Simulation summary

compound, symmetry, functional, E_form [eV per atom]
Gd2MoO6, #142, r2SCAN+U, -3.11
La8Ge5Te, #82, DFT-PBEsol, -0.92